compound; symmetry; system; theory; result
tetragonal zircon VBiO4; -; -; revPBE; "elastic tensor component C33 249 GPa; elastic tensor component C44 33.8 GPa; elastic tensor component C66 12.0 GPa"
GdNO5H2; P2_1; -; HSEsol; computed bandgap 5.7 eV
brownmillerite Fe2Ca2O5; -; -; r2SCAN+D4; "elastic tensor component C33 227 GPa; elastic tensor component C44 67.6 GPa; elastic tensor component C66 64.5 GPa"
antifluorite Na2Se; Fm-3m; on the r2SCAN+rVV10 structure; G0W0 from r2SCAN; computed minimum direct band gap 4.23 eV